{"formula": "Y3LiSiS7", "sg": "#173", "xc": "r2SCAN+rVV10", "frequency of the lowest-lying optic mode at the zone centre [cm⁻¹]": 63, "highest zone-centre phonon wavenumber with the longitudinal-optical (LO) correction [cm⁻¹]": 578, "average frequency of the IR-active modes [cm⁻¹]": 150}
{"formula": "Hf2InB2 (hafnium indium boride)", "sg": "#187", "xc": "r2SCAN+rVV10, for the best-conducting or the mean polarisation", "lowest plasmon energy for the most conductive or the average polarisation [eV]": 17.70}
{"formula": "KZnAuCl4", "sg": "C2", "xc": "r2SCAN+rVV10", "E_f [eV/atom]": -1.33}
{"formula": "HfGe (hafnium germanide)", "sg": "#63", "case": "element: Ge", "xc": "PBEsol, harmonic", "PBEsol frequency of the lowest zone-center optical mode (imaginary given as negative) [cm⁻¹]": 26, "highest zone-centre vibrational frequency in PBEsol neglecting LO–TO splitting [cm⁻¹]": 246, "min ω_ph(q) over cell-doubling q (PBEsol, < 0 if imaginary) [cm⁻¹]": 17, "GGA-PBEsol frequency of the leading phonon instability (negative, 0 if absent) [cm⁻¹]": 0, "maximum lattice vibrational frequency at the PBEsol level [cm⁻¹]": 249, "average phonon frequency (PBEsol) [cm⁻¹]": 154}
{"formula": "RhPdBe2 intermetallic", "sg": "#225", "xc": "phonons alone in r2SCAN, at 300 K", "electron mean free path λ (300 K) [nm]": 29.2}
{"formula": "Ca(SCN)2", "sg": "P-4m2", "xc": "r2SCAN meta-GGA", "mass density [g/cc]": 2.01, "formation energy ΔE_cp relative to the most competing phases [meV per atom]": 280, "atomisation energy per atom [eV/atom]": 5.11}
{"formula": "PbBrF", "sg": "#62", "xc": "HSE06 hybrid DFT", "calculated minimum direct band gap [eV]": 4.56}
{"formula": "Ti5SiSb2", "sg": "I4/mcm", "xc": "r2SCAN+rVV10", "mass density [g/cc]": 6.20, "formation energy ΔE_cp relative to the most competing phases [meV per atom]": -43, "atomisation energy per atom [eV/atom]": 5.10, "N(E_F) [per eV per atom]": 0.79}
{"formula": "SiSe2", "sg": "#14", "xc": "HSE06 hybrid DFT", "calculated E_gap [eV]": 3.11, "lab value": "SiSe2 (phase not stated): band gap = 2.4 eV"}
{"formula": "AcPt2 intermetallic", "sg": "#191", "xc": "DFT (PBE)", "E_f [eV/atom]": -1.00}
{"formula": "InGa2AlSb4 (indium gallium aluminum antimonide)", "sg": "#31", "xc": "r2SCAN+rVV10", "CBM effective mass [mₑ]": 0.15}
{"formula": "K2TeI2Cl4", "sg": "#12", "xc": "r2SCAN+rVV10", "E_f [eV/atom]": -1.28}